DFT results

Crystal & Method & Remark & Energy of a surface-bond-breaking form relative to the ground-state intact form [eV] \\
\hline
Ni_5/SiO2(101) (α-cristobalite, 2.4 OSiMe3 nm⁻², 2.4 OH nm⁻²) & r2SCAN+rVV10 & this method missed its lab check; reactions weren't searched for, so a lower one may exist & -1.02 \\
a 5-atom Ti cluster on Si(111), with one CH3 on each top Si atom & r2SCAN+rVV10 & this method missed its lab check; reactions weren't searched for, so a lower one may exist & -7.18 \\
6-atom In cluster on bare C54-TiSi2(001) & r2SCAN+rVV10 & the thin slab distorts; the surface is metastable, as it has a lower form; this method missed its lab check; reactions weren't searched for, so a lower one may exist & 0.05 \\